First-principles data

1. Au5In2 in C2/c, (001) surface, 11.3 Å film: DFT-PBEsol near-Fermi-level density of states (DOS, window half-width ≈ 0.2 eV) 0.338 states/eV per atom
2. ZrTaSi, (001) surface slab, ~7 Å thick, indexed on the ordered crystal's axes, outermost Zr replaced by Nb: HSE03+SOC near-Fermi-level density of states (DOS, window half-width ≈ 0.2 eV) 0.373 states/eV per atom
3. RhPt2Al4 in R-3m: HSE12s near-Fermi-level density of states (DOS, window half-width ≈ 0.2 eV) 0.115 states/eV per atom
4. TiTaW2 in F-43m, cubic, (1 1 0) surface, 11.2 Å thick layer: HSE12s+SOC near-Fermi-level density of states (DOS, window half-width ≈ 0.2 eV) 1.023 states/eV per atom